First-principles data

When Ag3Cu3In2 (Pmm2) is calculated with PET-OMat-S (machine-learned potential), the bulk modulus is 90 GPa.

We ran GGA-PBE on AlSbO3 (Pm-3m) and found that its bulk modulus is 190 GPa.

When Ni3Cu3Sb2 (No. 25) is calculated with PET-OMat-S (machine-learned potential), the bulk modulus is 132 GPa.

We ran PET-OMat-S (machine-learned potential) on Al2B2N3P (No. 156) and found that its bulk modulus is 189 GPa.